First-principles data

We ran PBEsol+SOC on orthorhombic TaFeSi (space group Pnma, #62) and found that its electronic DOS in a window of about ±0.4 eV centered on the Fermi energy is 0.729 states/eV per atom.
We ran DFT-r2SCAN on Ag incorporated on the Ti sublattice (Ag_Ti) in rhombohedral TiMo₄ (space group R3̄m, #166) (1 out of 7) and found that its electronic DOS in a window of about ±0.4 eV centered on the Fermi energy is 0.627 states/eV per atom.
When a neutral Sn interstitial in TaSn2S4Se2 (space group P-3m1) (36-atom cell) is calculated with MS-B86bl, the electronic DOS in a window of about ±0.4 eV centered on the Fermi energy is 0.259 states/eV per atom.
When a neutral Au-on-Ag antisite defect (Au_Ag) in orthorhombic Au₃Ag (space group Pmm2, #25) (32-site supercell) is calculated with SCAN, the electronic DOS in a window of about ±0.4 eV centered on the Fermi energy is 0.266 states/eV per atom.
When Li incorporated on the Ag sublattice (Li_Ag) in tetragonal Sr₂AgGa₃Al₄ (space group P4̄m2, #115) (1 out of 4) is calculated with DFT-r2SCAN (remark: doubtful), the electronic DOS in a window of about ±0.4 eV centered on the Fermi energy is 0.247 states/eV per atom.
When a neutral Al vacancy in Zr6RhAl2 (space group P-62m) (27-atom cell) is calculated with HISS, the electronic DOS in a window of about ±0.4 eV centered on the Fermi energy is 0.761 states/eV per atom.
We ran HSEsol on C substituting for N (next to 1 Al) in Ga2AlNAs2 (space group P3m1) (25% C) and found that its electronic DOS in a window of about ±0.4 eV centered on the Fermi energy is 0.120 states/eV per atom.
We ran TM on Mg3Si2 (space group P4/mbm) and found that its electronic DOS in a window of about ±0.4 eV centered on the Fermi energy is 0.278 states/eV per atom.
When Nb incorporated on the W sublattice (Nb_W) in tetragonal Co₂WSi₂ (space group I4/mmm, #139) (1 out of 5) is calculated with HSE12s (remark: doubtful: the average over energy may be far from the value at the Fermi level itself, and can even change the other way), the electronic DOS in a window of about ±0.4 eV centered on the Fermi energy is 0.275 states/eV per atom.
When a neutral Al-on-Ag antisite defect (Al_Ag) in cubic CoAgAl₂ (space group Fm3̄m, #225) (32-site supercell) is calculated with DFT-PBEsol, the electronic DOS in a window of about ±0.4 eV centered on the Fermi energy is 0.539 states/eV per atom.
When Au incorporated on the Pd sublattice (Au_Pd) (4-fold site) in orthorhombic Pd₇BiAs₂ (space group Fmmm, #69) (1 out of 21) is calculated with BEEF-vdW, the electronic DOS in a window of about ±0.4 eV centered on the Fermi energy is 0.482 states/eV per atom.
We ran DFT (LDA) on a neutral Ag-on-Sn antisite defect (Ag_Sn) in rhombohedral Ag₄Sn₃Se₈ (space group R3̄m, #166) (30-site supercell) and found that its electronic DOS in a window of about ±0.4 eV centered on the Fermi energy is 0.347 states/eV per atom.
We ran DFT-PBEsol on rhombohedral SrMgPdZn (space group R3m, #160) and found that its electronic DOS in a window of about ±0.4 eV centered on the Fermi energy is 0.488 states/eV per atom.
When hexagonal SrNi₂Zn₃ (space group P6/mmm, #191) is calculated with r2SCAN-L, the electronic DOS in a window of about ±0.4 eV centered on the Fermi energy is 0.505 states/eV per atom.
We ran DFT-HSE06 on orthorhombic Cr₄AlB₆ (space group Cmmm, #65) and found that its electronic DOS in a window of about ±0.4 eV centered on the Fermi energy is 0.222 states/eV per atom.
We ran DFT-HSE06 on orthorhombic Ca₃Mg₂Al (space group Cmmm, #65) and found that its electronic DOS in a window of about ±0.4 eV centered on the Fermi energy is 0.599 states/eV per atom.
When monoclinic Co₆PdPtNi (space group Cm, #8) is calculated with DFT-r2SCAN, the electronic DOS in a window of about ±0.4 eV centered on the Fermi energy is 0.848 states/eV per atom, the spin polarization near the Fermi level is -71.68 % and the maximum local spin moment is 1.961 Bohr magnetons.
When Ta5Sb4 (space group I4/m) is calculated with r2SCAN+SOC, the electronic DOS in a window of about ±0.4 eV centered on the Fermi energy is 0.369 states/eV per atom.
We ran DFT-r2SCAN on tetragonal Ga₂Al (space group P4/mmm, #123) and found that its electronic DOS in a window of about ±0.4 eV centered on the Fermi energy is 0.365 states/eV per atom.
We ran DFT-r2SCAN on Cd substituting for Al (8-fold site) in CoNi2Cu3Al6 (space group Cmmm) (4.17% Cd) and found that its electronic DOS in a window of about ±0.4 eV centered on the Fermi energy is 0.280 states/eV per atom, its spin polarization near the Fermi level is -7.22 %, its net μ_spin per cell is 2.605 Bohr magnetons and its maximum local spin moment is 0.734 Bohr magnetons.
We ran DFT (LDA) on Ti incorporated on the Nb sublattice (Ti_Nb) in cubic Nb₃Rh (space group Pm3̄n, #223) (1 out of 24) and found that its electronic DOS in a window of about ±0.4 eV centered on the Fermi energy is 0.910 states/eV per atom.
We ran MS0 on a neutral Hf-on-Mn antisite in Hf4Mn (space group I4/m) (25-atom cell) and found that its electronic DOS in a window of about ±0.4 eV centered on the Fermi energy is 0.966 states/eV per atom.
We ran DFT (LDA) on neutral interstitial O (Oᵢ) in rhombohedral Sc₂Ru₃Ni (space group R3̄m, #166) (24-site supercell) and found that its electronic DOS in a window of about ±0.4 eV centered on the Fermi energy is 0.882 states/eV per atom.
We ran DFT-HSE06 on tetragonal Zr₂Ru₃In (space group P4/mmm, #123) and found that its electronic DOS in a window of about ±0.4 eV centered on the Fermi energy is 0.295 states/eV per atom.